Computed values

cubic zinc telluride by the study of doping limits (r2SCAN, against HSE06's band edges) -> p-type doping limit above the VBM -0.56 eV, n-type doping limit below the conduction band minimum 0.37 eV, higher of the two doping limits, each measured into the gap from its band edge 0.37 eV
Ho2TeSe2 (Fddd, orthorhombic) by the study of doping limits (r2SCAN+rVV10, against HSE06's band edges) -> p-type doping limit above the VBM 0.15 eV, n-type doping limit below the conduction band minimum -0.742 eV
CdSiP2 (I-42d) by the study of doping limits (r2SCAN, against HSE06's band edges) -> p-type doping limit above the VBM -0.07 eV, n-type doping limit below the conduction band minimum -0.09 eV, lower of the two doping limits, each measured into the gap from its band edge -0.09 eV
Ga2GeTe (I-42d, tetragonal) by the study of doping limits (r2SCAN+rVV10, against HSE06's band edges) -> p-type doping limit above the VBM -0.18 eV, n-type doping limit below the conduction band minimum 0.41 eV
Mg2HgSe3 (Cmc2_1, orthorhombic) by the study of doping limits (r2SCAN+rVV10, against HSE06's band edges) -> p-type doping limit above the VBM 0.30 eV, n-type doping limit below the conduction band minimum 0.02 eV
CaMg2As2 (P-3m1, trigonal) by the study of doping limits (r2SCAN+rVV10, against HSE06's band edges) -> p-type doping limit above the VBM -0.48 eV, n-type doping limit below the conduction band minimum -0.186 eV
CaLaAlO4 (C2/m) by the study of doping limits (r2SCAN, against HSE06's band edges) -> p-type doping limit above the VBM 1.40 eV, n-type doping limit below the conduction band minimum 0.49 eV
BiScSe3 (R3m, rhombohedral) by the study of doping limits (r2SCAN+rVV10, against HSE06's band edges) -> p-type doping limit above the VBM -0.23 eV, n-type doping limit below the conduction band minimum 0.72 eV
double perovskite tricalcium tungstate by the study of doping limits (r2SCAN, against HSE06's band edges) -> p-type doping limit above the VBM 1.60 eV, n-type doping limit below the conduction band minimum 0.27 eV
MgP2 (P4_32_12, tetragonal) by the study of doping limits (r2SCAN, against HSE06's band edges) -> p-type doping limit above the VBM 0.04 eV, n-type doping limit below the conduction band minimum -0.264 eV
CuGeAsS (Pmn2_1, orthorhombic) by the study of doping limits (r2SCAN+rVV10, against HSE06's band edges) -> p-type doping limit above the VBM -0.97 eV, n-type doping limit below the conduction band minimum 0.03 eV
Cd3ZnTe4 (I-42m, tetragonal) by the study of doping limits (r2SCAN+rVV10, against HSE06's band edges) -> p-type doping limit above the VBM -0.34 eV, n-type doping limit below the conduction band minimum -0.09 eV, lower of the two doping limits, each measured into the gap from its band edge -0.34 eV
Mg2Cd3Se5 (Cmc2_1, orthorhombic) by the study of doping limits (r2SCAN+rVV10, against HSE06's band edges) -> p-type doping limit above the VBM 0.06 eV, n-type doping limit below the conduction band minimum -0.47 eV, lower of the two doping limits, each measured into the gap from its band edge -0.47 eV
Zr3WN6 (Iba2, orthorhombic) by the study of doping limits (r2SCAN, against HSE06's band edges) -> p-type doping limit above the VBM 1.43 eV, n-type doping limit below the conduction band minimum 0.97 eV
Sb3AsSe6 (P2_1/m, monoclinic) by the study of doping limits (r2SCAN+rVV10, against HSE06's band edges) -> p-type doping limit above the VBM -0.14 eV
InGa3Se4 (P63mc) by the study of doping limits (r2SCAN+rVV10, against HSE06's band edges) -> p-type doping limit above the VBM -0.92 eV
cesium lead bromide (Pnma, orthorhombic) by the study of doping limits (r2SCAN, against HSE06's band edges) -> p-type doping limit above the VBM 0.04 eV
LiGe3SbTe5 (R3m, rhombohedral) by the study of doping limits (r2SCAN+rVV10, against HSE06's band edges) -> p-type doping limit above the VBM 0.21 eV, n-type doping limit below the conduction band minimum 0.953 eV
scandium oxyorthosilicate (C2/c, monoclinic) by the study of doping limits (r2SCAN, against HSE06's band edges) -> p-type doping limit above the VBM 1.07 eV
rock-salt MgS (Fm-3m) by the study of doping limits (r2SCAN, against HSE06's band edges) -> p-type doping limit above the VBM 0.02 eV, n-type doping limit below the conduction band minimum 0.10 eV
Na3Sr2SbO6 (Fddd) by the study of doping limits (r2SCAN, against HSE06's band edges) -> p-type doping limit above the VBM 1.29 eV, n-type doping limit below the conduction band minimum 1.25 eV
LaBi3S6 (P2_1/m, monoclinic) by the study of doping limits (r2SCAN, against HSE06's band edges) -> p-type doping limit above the VBM 0.59 eV, n-type doping limit below the conduction band minimum 0.44 eV, higher of the two doping limits, each measured into the gap from its band edge 0.59 eV
BiScO4 (I4_1md, tetragonal) by the study of doping limits (r2SCAN, against HSE06's band edges) -> p-type doping limit above the VBM 1.31 eV, n-type doping limit below the conduction band minimum -0.71 eV
Sm2O2Te (I4/mmm) by the study of doping limits (r2SCAN+rVV10, against HSE06's band edges) -> p-type doping limit above the VBM -0.48 eV